DFT results

Within r2SCAN meta-GGA, Pt4AuSe8 (F-43m) is found to have an Au-site Vzz of 0.00 ×10²¹ V/m².
Within r²SCAN+U, Ba₃MoNb₂O₉ (#164) is found to have an elastic tensor component C11 of 291 GPa, an elastic tensor component C12 of 105 GPa, an elastic tensor component C13 of 116 GPa, an elastic tensor component C33 of 284 GPa, an elastic tensor component C44 of 106 GPa and an elastic tensor component C14 of -15.2 GPa.
Within r2SCAN meta-GGA, antimony-121 Mössbauer spectra of Ca₂Pt₄SbSi₃ (#115) is found to have a Sb Mössbauer isomer shift with respect to InSb of 1.09 mm/s, an eQV_zz(Sb) of 7.27 mm/s, a Sb-site Vzz of -16.6 ×10²¹ V/m² and an electric field gradient asymmetry η at the antimony nucleus of 0.00.
S₃Te₄Y₈Zn (#166) was studied in r²SCAN+rVV10, where its volume per atom equals 25 Å³ per atom.
La₂MoN₅Ta (#4) was studied in r2SCAN meta-GGA, where its theoretical band-gap energy equals 0.0 eV.
Ni₃SbSn₅ (#10) was studied in r2SCAN meta-GGA, where its nearest-neighbour Ni–Sb distance equals 2.52 Å and its nearest-neighbour Ni–Sn distance equals 2.55 Å.
Al₂H₈Mn₉O₃₂Si₈ (#2) was studied in r²SCAN+U, where its ΔE_hull equals 0.0 meV/atom and its density equals 3.49 g cm⁻³. In experiments on it, the density is 3.48 g/cm³ (akatoreite, measured specific gravity).
La6CrSn2S14 (P1) was studied in r2SCAN meta-GGA, where its formation energy from the elements equals -1.9 eV/atom.
GeLaSi (#71) was studied in r2SCAN meta-GGA, where its formation energy from the elements equals -0.7 eV/atom.
Within r2SCAN meta-GGA, H₂IrLaSn (#194) is found to have a theoretical band-gap energy of 0.0 eV.
Within r2SCAN meta-GGA, Co₃Pd₅ (#123) is found to have a magnetic moment per atom of 1.0 μ_B/atom.
Within r2SCAN meta-GGA, Sr3Mg2Zn9 (Immm) is found to have a real part of the dielectric constant at a wavelength of 633 nm of -12 and an imaginary part of the dielectric function at 633 nm of 20.
Within r2SCAN meta-GGA, In₂Ir₂Mg₃ (#166) is found to have an intraband plasma frequency of 4.89 eV, a Fermi velocity vF (rms) of 6.31 ×10⁵ m/s, a product of electrical resistivity ρ and carrier mean free path λ of 14.6 ×10⁻¹⁶ Ω m², a lowest plasma frequency ωp of 2.92 eV, a maximum Drude plasma frequency of 5.62 eV and an electrical resistivity times electron mean free path (ρ·λ) for transport along the best axis of 11.7 ×10⁻¹⁶ Ω m².
Within r2SCAN meta-GGA, AsC₂Ta₃ (#194) is found to have an electronic DOS at the Fermi energy of 0.44 per eV per atom.
Within r²SCAN+rVV10, AgMg2GaTe4 (I-42m) is found to have a ΔE_hull of 15 meV/atom, a cohesive energy (E_coh) of 3.13 eV/atom, a density of 4.81 g cm⁻³ and a formation energy per atom including spin-orbit coupling of -0.641 eV/atom.
Within r2SCAN meta-GGA, Mn₂Mo (#194) (remark: metallic, and in good metals electrons carry most of the heat) is found to have a Pugh's ductility index (B/G) of 1.04, a longitudinal sound velocity of 5.36 km s⁻¹, a sound velocity vT (shear mode) of 3.48 km s⁻¹, an average elastic wave velocity vm of 3.81 km s⁻¹, a Debye temperature (ΘD) of 477 K and a minimum lattice contribution to the thermal conductivity of 1.2 W/m·K.